Calculated properties

* bilayer of GaSe-type Ga2SeTe (Se-Ga-Ga-Te from the bottom) on SnSe2 in AbC BaaB stacking, sites labeled bottom to top, uppercase for anions and lowercase for cations, strained to the same lattice parameter: r2SCAN+rVV10 (remark: not checked against measurements) energy relative to AbC AccA stacking 1.98 meV per unit cell, vertical separation between the closest atomic planes of neighboring layers 3.178 Å, electrostatic potential jump from the vacuum below to the vacuum above 369.6 mV, rigid-layer shear mode frequency 14.0 cm-1, rigid-layer LBM frequency 24.0 cm-1, net number of electrons transferred per unit area from the lower layer to the upper layer -0.94 ×10¹² cm⁻²
* bilayer of GaSe-type GaInSe2 (Se-In-Ga-Se from the bottom) on ZrSe2 in AbC CbbC stacking, sites labeled bottom to top, uppercase for anions and lowercase for cations, strained to the same lattice parameter: LDA (remark: not checked against measurements) energy relative to AbC AccA stacking 71.42 meV per unit cell, vertical separation between the closest atomic planes of neighboring layers 3.518 Å, electrostatic potential jump from the vacuum below to the vacuum above 435.7 mV
* bilayer of GaSe-type Ga2SSe (S-Ga-Ga-Se from the bottom) on ZrS2 midway between AbC AccA and AbC BaaB stacking, sites labeled bottom to top, uppercase for anions and lowercase for cations, strained to the same lattice parameter: r2SCAN+rVV10 (remark: not checked against measurements) energy relative to AbC AccA stacking 18.46 meV per unit cell, vertical separation between the closest atomic planes of neighboring layers 3.208 Å, electrostatic potential jump from the vacuum below to the vacuum above 252.9 mV
* antiparallel bilayer of GaSe-type InS on ZrSe2 in AbC CbbC stacking, sites labeled bottom to top, uppercase for anions and lowercase for cations, strained to the same lattice parameter: LDA (remark: not checked against measurements) energy relative to AbC AccA stacking 72.89 meV per unit cell, vertical separation between the closest atomic planes of neighboring layers 3.503 Å, electrostatic potential jump from the vacuum below to the vacuum above 135.6 mV
* bilayer of GaSe-type GaInS2 (S-In-Ga-S from the bottom) on ZrS2 in AbC BaaB stacking, sites labeled bottom to top, uppercase for anions and lowercase for cations, strained to the same lattice parameter: r2SCAN+rVV10 (remark: not checked against measurements) energy relative to AbC AccA stacking 12.61 meV per unit cell, vertical separation between the closest atomic planes of neighboring layers 3.115 Å, electrostatic potential jump from the vacuum below to the vacuum above 396.7 mV, rigid-layer shear mode frequency 13.5 cm-1, rigid-layer LBM frequency 32.0 cm-1, net number of electrons transferred per unit area from the lower layer to the upper layer 0.73 ×10¹² cm⁻²
* an antiparallel bilayer of GaSe-type AlS on HfS2 in AbC CbbC stacking, sites lettered from the bottom, anions in capitals, strained to a common lattice: LDA (remark: not checked against measurements) energy relative to AbC AccA stacking 57.58 meV per unit cell, vertical separation between the closest atomic planes of neighboring layers 3.514 Å, electrostatic potential jump from the vacuum below to the vacuum above 200.2 mV
* bilayer of GaSe-type GaInS2 (S-In-Ga-S from the bottom) on SnS2 with its upper layer shifted 5/6 of the cell's long diagonal from AbC CbbC stacking, site letters ordered from the bottom, upper-case letters for anions, strained to a shared in-plane lattice, AbC AccA configuration at 1/3: r2SCAN+rVV10 (remark: not checked against measurements) energy relative to AbC AccA stacking 46.85 meV per unit cell, vertical separation between the closest atomic planes of neighboring layers 3.470 Å, electrostatic potential jump from the vacuum below to the vacuum above 419.1 mV
* a bilayer of GaSe-type GaInSe2 (Se-In-Ga-Se from the bottom) on SnSe2 in AbC BaaB stacking, sites lettered from the bottom, anions in capitals, strained to a common lattice: HSE06-D3(BJ) on r2SCAN+rVV10 geometries (remark: not checked against measurements; sensitive to the layer spacing, which this method didn't relax) energy relative to AbC AccA stacking 10.08 meV per unit cell
* bilayer of GaSe-type GaInS2 (S-Ga-In-S from the bottom) on SnSe2 midway between AbC AccA and AbC BaaB stacking, sites labeled bottom to top, uppercase for anions and lowercase for cations, strained to the same lattice parameter: HSE06-D3(BJ) on r2SCAN+rVV10 geometries (remark: not checked against measurements; sensitive to the layer spacing, which this method didn't relax) energy relative to AbC AccA stacking 21.38 meV per unit cell
* a bilayer of GaSe-type GaInS2 (S-In-Ga-S from the bottom) on HfSe2 with its upper layer shifted 5/6 of the cell's long diagonal from AbC CbbC stacking, sites lettered from the bottom, anions in capitals, strained to a common lattice, AbC AccA is at 1/3: r2SCAN+rVV10 (remark: not checked against measurements) energy relative to AbC AccA stacking 48.73 meV per unit cell, vertical separation between the closest atomic planes of neighboring layers 3.472 Å, electrostatic potential jump from the vacuum below to the vacuum above 401.9 mV
* a bilayer of GaSe-type Ga2SSe (S-Ga-Ga-Se from the bottom) on HfS2 in AbC BaaB stacking, sites lettered from the bottom, anions in capitals, strained to a common lattice: HSE06-D3(BJ) on r2SCAN+rVV10 geometries (remark: not checked against measurements; sensitive to the layer spacing, which this method didn't relax) energy relative to AbC AccA stacking 10.25 meV per unit cell
* an antiparallel bilayer of GaSe-type AlSe on PtSe2 with its upper layer shifted 1/6 of the cell's long diagonal from AbC CbbC stacking, sites lettered from the bottom, anions in capitals, strained to a common lattice, AbC AccA is at 1/3: r2SCAN+rVV10 (remark: not checked against measurements) energy relative to AbC AccA stacking 45.82 meV per unit cell, vertical separation between the closest atomic planes of neighboring layers 3.622 Å, electrostatic potential jump from the vacuum below to the vacuum above 134.4 mV